Simulation summary

| crystal | space group | system | functional | remark | substitution energy [eV] |
|---|---|---|---|---|---|
| trigonal Pt3Se5Te | #157 | Fe on the Pt site, 1 in every 9 substituted | rev-vdW-DF2 | - | 0.3 |
| tetragonal Au4In2Rb | #140 | Sr on the Rb site, 1 in every 4 substituted | r²SCAN | - | -1.2 |
| ZrSi3O8 | C2 | N substituting for O (site 2 of 4), 1 in 16 | GGA-PBEsol | - | 5.2 |
| hexagonal MoS4Zr | #187 | Br on the S site (next to 3 Mo), 1 in every 16 substituted | LDA | doubtful: it includes the strain energy of another functional's geometry | 0.6 |
| monoclinic AlB2In3Sb6 | #3 | Sn on the Sb site (next to 1 B), 1 in every 12 substituted | vdW-DF-C09 | doubtful: it includes the strain energy of another functional's geometry | 0.3 |
| β-Ga2O3 | C2/m | N substituting for O (site 3 of 3), 1 in 18 | r²SCAN+D3(BJ) | - | 4.6 |
| Ti3Pd5 | P4/mmm | Li substituting for Pd (next to 5 Pd and 5 Ti), 1 in 20 | PET-OMAD-S (machine-learned potential) | - | 0.6 |
| tetragonal Al6NbTi | #123 | Sn on the Al site (next to 8 Al and 4 Nb), 1 in every 24 substituted | rev-vdW-DF2 | doubtful: it includes the strain energy of another functional's geometry | 1.1 |
| Ge7Si5 | P3m1 | B substituting for Si (site 4 of 5), 1 in 15 | GGA-PBEsol | - | 0.8 |
| fcc Ag | - | Pt on a lattice site, 1 in every 27 substituted | r²SCAN | doubtful | -0.3 |
| tetragonal GeN8Si5 | #82 | Bi on the Si site (site 2 of 2), 1 in every 10 substituted | LDA | - | 6.3 |
| trigonal BaBi2Mg2 | #164 | Sb on the Bi site, 1 in every 12 substituted | r²SCAN+rVV10 | doubtful: it includes the strain energy of another functional's geometry | -0.4 |
| CdSn2O3 | C2/m | Cl substituting for O (next to 1 Cd and 3 Sn), 1 in 18 | r²SCAN+rVV10 | doubtful: it includes the strain energy of another functional's geometry | 2.4 |
| hexagonal NbSe2Te2W | #187 | In on the W site, 1 in every 4 substituted | PBE+D3(BJ) | - | 2.6 |
| YGe3 | C2/c | Hf substituting for Y, 1 in 8 | r²SCAN | - | 1.0 |
| Cd3HgTe4 | R3m | As substituting for Te (site 1 of 4), 1 in 16 | SevenNet-l3i5 (machine-learned potential) | - | 0.9 |